We ran HSEsol on VHf2 (space group P4/nmm) and found that its density of states within about 0.4 eV of the Fermi level is 0.799 states/eV per atom.
We ran r2SCAN+rVV10 on germanium telluride (GeTe) (space group P3m1) and found that its density of states within about 0.4 eV of the Fermi level is 0.113 states/eV per atom.
We ran HSE on SnAgCuY2 (space group Pm) and found that its density of states within about 0.4 eV of the Fermi level is 0.551 states/eV per atom.
When ordered WVS0.5Se3.5 (space group P3m1) is calculated with PBEsol+SOC, the density of states within about 0.4 eV of the Fermi level is 0.308 states/eV per atom, the largest spin moment on one atom is 0.823 μB and the largest orbital moment on one atom, in size is 0.008 μB.
We ran rVV10 on GeSSe (space group Pmn21) and found that its density of states within about 0.4 eV of the Fermi level is 0.324 states/eV per atom, its shear modulus (Hill average) is 18.45 GPa, its Young's modulus (Hill average) is 47.77 GPa and its Poisson's ratio (Hill average) is 0.295.
We ran HSE on PtCo4 (space group I4/m) and found that its density of states within about 0.4 eV of the Fermi level is 0.299 states/eV per atom, its spin polarisation near the Fermi level is -25.67 % and its largest spin moment on one atom is 2.184 μB.
We ran r2SCAN+rVV10 on Ca2Co4B4ON (space group Cmmm) (+2.4% uniaxial strain along [100]) and found that its density of states within about 0.4 eV of the Fermi level is 0.510 states/eV per atom, its energy relative to the unstrained cell is 5.653 meV/atom and its uniaxial stress, positive in tension is 7.125 GPa.
We ran r²SCAN on Y2Mn3NiGe4 (space group C222) (remark: doubtful: the cell isn't fully relaxed) and found that its density of states within about 0.4 eV of the Fermi level is 0.600 states/eV per atom, its spin polarisation near the Fermi level is -17.38 %, its largest spin moment on one atom is 3.497 μB and its energy of mixing from YMn2Ge2 and YNi2Ge2 in the I4/mmm structure is 35.07 meV/atom.
When Pt2Au (space group Fmmm) is calculated with r²SCAN, the density of states within about 0.4 eV of the Fermi level is 1.046 states/eV per atom and the highest zone-centre vibration of the computed cell is 175.6 cm⁻¹.
When Bi2Sc6SbS3 (space group C2/m) (under uniaxial strain of +1.6% in the [010] direction) is calculated with GGA-PBEsol, the density of states within about 0.4 eV of the Fermi level is 0.529 states/eV per atom, the energy relative to the unstrained cell is 1.644 meV/atom and the uniaxial stress, positive in tension is 1.534 GPa.
When La3SbBi2 (space group Immm) is calculated with r²SCAN, the density of states within about 0.4 eV of the Fermi level is 0.119 states/eV per atom and the highest zone-centre vibration of the computed cell is 139.6 cm⁻¹.
When PtCoMg2Sb2 (space group P-4m2) is calculated with HSE, the density of states within about 0.4 eV of the Fermi level is 0.442 states/eV per atom and the highest zone-centre vibration of the computed cell is 297.4 cm⁻¹.
We ran GGA-PBEsol on Co3TiSc2 (space group P2/m) and found that its density of states within about 0.4 eV of the Fermi level is 0.667 states/eV per atom, its spin polarisation near the Fermi level is 13.53 % and its largest spin moment on one atom is 0.539 μB.
When PbSn2GeSe8 (space group P2/m) (+1.5% [100]/[010] shear strain) is calculated with rev-vdW-DF2, the density of states within about 0.4 eV of the Fermi level is 0.549 states/eV per atom.
When Ni6ZrP4 (space group P-6m2) is calculated with GGA-PBEsol, the density of states within about 0.4 eV of the Fermi level is 0.577 states/eV per atom, the shear modulus (Hill average) is 68.78 GPa, the Young's modulus (Hill average) is 185.8 GPa, the elastic constant C11 is 298.6 GPa, the elastic constant C12 is 160.2 GPa and the elastic constant C13 is 158.6 GPa.
When Al2Hf (space group P6/mmm) is calculated with GGA-PBEsol, the density of states within about 0.4 eV of the Fermi level is 0.528 states/eV per atom and the highest zone-centre vibration of the computed cell is 424.3 cm⁻¹.